We ran r2SCAN+rVV10//rev-vdW-DF2 on the reaction chd* → cyclo[CH2CHCHCHCHCH]* + H* on Ru(0001) precovered with 1.9 (Cp) per nm² (1.59 nm² cell, chd: 1,3-cyclohexadiene) (remark: the same calculation in rev-vdW-DF2 missed its lab check on clean surfaces' barriers; the clean surface's cell may differ in width) and found that its energy of the transition state less that on the clean surface, both relative to the gas is 0.56 eV.